DFT results

[r2SCAN-D4//ωB97X-D3(BJ)] the gas-phase dissociative ionization e⁻ + GeF3Cl → GeF3⁺ + Cl + 2 e⁻ (remark: not checked against measurements): thermochemical onset at 0 K = 14.13 eV
[B2GP-PLYP-D3(BJ)//ωB97X-D3(BJ)] O⁺ fragment ion production via e⁻ + SO₂I₂ → SOI₂ + O⁺ + 2e⁻ in the gas phase (remark: not checked against measurements): thermochemical onset at 0 K = 17.55 eV
[CCSD(T)//ωB97X-D3(BJ)] the gas-phase dissociative ionization e⁻ + NFCl → NF⁺ + Cl + 2 e⁻ (remark: not checked against measurements): thermochemical onset at 0 K = 14.14 eV
[B2GP-PLYP-D3(BJ)//ωB97X-D3(BJ)] gas-phase ion-pair formation e⁻ + Mg(allyl) → Mg⁺ + allyl⁻ + e⁻ (remark: not checked against measurements): thermochemical onset at 0 K = 7.66 eV
[PBE0-D3(BJ)//ωB97X-D3(BJ)] the gas-phase dissociative electron attachment e⁻ + ZnBrI → ZnBr + I⁻ (remark: not checked against measurements): thermochemical onset at 0 K = 0.24 eV
[r2SCAN-D4//ωB97X-D3(BJ)] the gas-phase ion-pair formation e⁻ + BMe2(PH3) → BMe2⁻ + PH3⁺ + e⁻ (remark: not checked against measurements): thermochemical onset at 0 K = 10.84 eV
[r2SCAN-D4//ωB97X-D3(BJ)] the gas-phase ion-pair formation e⁻ + CrO2Cl(NH2) → CrO2Cl⁻ + NH2⁺ + e⁻ (remark: not checked against measurements; the double hybrid and the other functionals disagree): thermochemical onset at 0 K = 11.12 eV
[r2SCAN-D4//ωB97X-D3(BJ)] the gas-phase dissociative electron attachment e⁻ + TaMeCl3 → TaCl3 + CH3⁻ (remark: not checked against measurements; a ground state's spin is unsure): thermochemical onset at 0 K = 2.85 eV
[PBE0-D3(BJ)//ωB97X-D3(BJ)] the gas-phase dissociative ionization e⁻ + IrH(CO)2 → IrH(CO) + CO⁺ + 2 e⁻ (remark: not checked against measurements): thermochemical onset at 0 K = 16.23 eV
[ωB97M-V//ωB97X-D3(BJ)] gas-phase dissociative electron attachment e⁻ + Cr(acac)3 → Cr(acac)2 + acac⁻, acac: acetylacetonato (remark: not checked against measurements): thermochemical onset at 0 K = 0.54 eV
[PBE0-D3(BJ)//ωB97X-D3(BJ)] O-loss channel forming SbF⁻ in DEA to gaseous SbOF (remark: not checked against measurements): thermochemical onset at 0 K = 3.23 eV
[ωB97M-V//ωB97X-D3(BJ)] F-loss channel forming RuFCl₂⁻ in DEA to gaseous RuF₂Cl₂ (remark: not checked against measurements; a ground state's spin is unsure): thermochemical onset at 0 K = -0.50 eV
[ωB97M-V//ωB97X-D3(BJ)] the gas-phase ion-pair formation e⁻ + HfCl4(NHMe2) → HfCl3(NHMe2)⁺ + Cl⁻ + e⁻ (remark: not checked against measurements): thermochemical onset at 0 K = 7.11 eV
[ωB97M-V//ωB97X-D3(BJ)] capture of a free electron by vapor-phase RhCl(CO) with dissociation to RhCl⁻ + CO (remark: not checked against measurements; a ground state's spin is unsure; spin-contaminated): thermochemical onset at 0 K = 0.19 eV
[ωB97M-V//ωB97X-D3(BJ)] gas-phase ion-pair formation e⁻ + IrCp(CO)2 → Ir(CO)2⁻ + Cp⁺ + e⁻ (remark: not checked against measurements; far from the other functionals): thermochemical onset at 0 K = 10.71 eV
[ωB97M-V//ωB97X-D3(BJ)] gas-phase dissociative ionization e⁻ + CH2(SiMe3)2 → (CH3)2SiCH2Si(CH3)3 + CH3⁺ + 2 e⁻, parent molecule: bis(trimethylsilyl)methane (remark: not checked against measurements): thermochemical onset at 0 K = 13.75 eV
[r2SCAN-D4//ωB97X-D3(BJ)] gas-phase dissociative ionization e⁻ + In(EtCp)Me2 → InMe2 + EtCp⁺ + 2 e⁻ (remark: not checked against measurements; a ground state's spin is unsure): thermochemical onset at 0 K = 10.12 eV
[PBE0-D3(BJ)//ωB97X-D3(BJ)] capture of a free electron by vapor-phase TiF₄(AsH₃) with dissociation to TiF₄⁻ + AsH₃ (remark: not checked against measurements): thermochemical onset at 0 K = -1.43 eV
[PBE0-D3(BJ)//ωB97X-D3(BJ)] gas-phase ion-pair formation e⁻ + Me2SO2 → CH3SO2⁻ + CH3⁺ + e⁻, parent molecule: dimethyl sulfone (remark: not checked against measurements): thermochemical onset at 0 K = 10.64 eV
[PBE0-D3(BJ)//ωB97X-D3(BJ)] O⁺ fragment ion production via e⁻ + MoO₂Br₂ → MoOBr₂ + O⁺ + 2e⁻ in the gas phase (remark: not checked against measurements): thermochemical onset at 0 K = 19.66 eV
[PBE0-D3(BJ)//ωB97X-D3(BJ)] gas-phase dissociative ionization e⁻ + Mo(CO)4(CNMe) → Mo(CO)3(CNMe) + CO⁺ + 2 e⁻, CNMe: methyl isocyanide (remark: not checked against measurements): thermochemical onset at 0 K = 15.68 eV
[ωB97M-V//ωB97X-D3(BJ)] dissociative attachment (e + Ga(SH) → SH⁻ + Ga, gas phase) (remark: not checked against measurements): thermochemical onset at 0 K = 1.27 eV
[r2SCAN-D4//ωB97X-D3(BJ)] gas-phase dissociative ionization e⁻ + GaMe2(NH2) → GaMe(NH2) + CH3⁺ + 2 e⁻ (remark: not checked against measurements): thermochemical onset at 0 K = 13.17 eV
[r2SCAN-D4//ωB97X-D3(BJ)] loss of neutral PH₃ on electron ionization of gas-phase Al(PH₃) to leave Al⁺ and 2 free electrons (remark: not checked against measurements): thermochemical onset at 0 K = 6.62 eV